We ran r2SCAN meta-GGA on Lu3Pd4 (No. 148) and found that its formation energy is -0.97 eV/atom. We ran r2SCAN meta-GGA on Ru2CuAl3 (No. 65) and found that its volume is 13.1 Å³/atom. When the (001) surface of MgPd3Sn (Cmcm) is calculated with r2SCAN meta-GGA, the work function is 4.46 eV. When monocalcium aluminate (CaAl2O4) (No. 227) is calculated with Boltzmann equation in the hybrid HSE06, the share of the lattice thermal conductivity that is tunnelling between modes at 300 K by the Boltzmann equation in HSE06 is 13.13 %, the ratio of the best direction's lattice thermal conductivity to the worst's at 300 K by the Boltzmann equation in HSE06 is 1.00, the lattice thermal conductivity in HSE06 at 300 K in the worst direction is 8.44 W/(m K), the mean width of the phonons, as a share of their frequency, at 300 K by the Boltzmann equation in HSE06 is 3.51 % and the mean lattice thermal conductivity at 300 K by the Boltzmann equation in HSE06 is 8.44 W/(m K). When Mg3Ge9B36C (No. 160) is calculated with r2SCAN, of the electrons alone, at long wavelengths, the birefringence is 0.061 and the refractive index is 3.021. When Mg4VO5 (No. 12) (temperature: 300) is calculated with r2SCAN+U (remark: without scattering by spins), the mean lattice thermal conductivity with one isotope of each element at 300 K by the Boltzmann equation in r2SCAN+U is 30.30 W/(m K), the lattice thermal conductivity along a at 300 K by the Boltzmann equation in r2SCAN+U is 27.54 W/(m K) and the lattice thermal conductivity along c at 300 K by the Boltzmann equation in r2SCAN+U is 25.71 W/(m K). When Li7W5O16 (No. 8) is calculated with r2SCAN+U+rVV10, the formation energy is -2.19 eV/atom. We ran full matrix elements in PBEsol, on HSE06's bands on zinc aluminum telluride (ZnAl2Te4) (No. 82) (carriers: holes) and found that its hole mobility from full matrix elements is 84 cm²/(V s). When Mg2ZnS3 (No. 36) (temperature: 300) is calculated with r2SCAN meta-GGA, the lattice thermal conductivity in its best direction at 300 K by the Boltzmann equation in r2SCAN is 15.88 W/(m K), the mean lattice thermal conductivity with one isotope of each element at 300 K by the Boltzmann equation in r2SCAN is 14.82 W/(m K), the share of the heat-carrying phonons' scattering that is by four-phonon collisions at 300 K by the Boltzmann equation in r2SCAN is 9.0 %, the free path beyond which half of the heat is carried at 300 K by the Boltzmann equation in r2SCAN is 104.9 nm, the lattice thermal conductivity along a at 300 K by the Boltzmann equation in r2SCAN is 13.11 W/(m K) and the lattice thermal conductivity along b at 300 K by the Boltzmann equation in r2SCAN is 13.69 W/(m K). We ran r2SCAN meta-GGA on Li2ZnSi (No. 194) and found that its bulk modulus is 49 GPa. We ran Boltzmann equation in r2SCAN+U on Rb2VO3 (No. 63) (remark: without scattering by spins) and found that its ratio of the best direction's lattice thermal conductivity to the worst's at 300 K by the Boltzmann equation in r2SCAN+U is 3.97, its lattice thermal conductivity in its worst direction at 300 K by the Boltzmann equation in r2SCAN+U is 1.47 W/(m K) and its mean lattice thermal conductivity in r2SCAN+U at 300 K is 2.97 W/(m K). When CdZn2S3 (No. 36) (temperature: 300) is calculated with r2SCAN meta-GGA, the lattice thermal conductivity in its best direction at 300 K by the Boltzmann equation in r2SCAN is 11.83 W/(m K), the mean lattice thermal conductivity with one isotope of each element at 300 K by the Boltzmann equation in r2SCAN is 11.89 W/(m K), the share of the heat-carrying phonons' scattering that is by four-phonon collisions at 300 K by the Boltzmann equation in r2SCAN is 18.0 %, the free path beyond which half of the heat is carried at 300 K by the Boltzmann equation in r2SCAN is 230.1 nm, the lattice thermal conductivity along a at 300 K by the Boltzmann equation in r2SCAN is 11.24 W/(m K) and the lattice thermal conductivity along b at 300 K by the Boltzmann equation in r2SCAN is 11.83 W/(m K).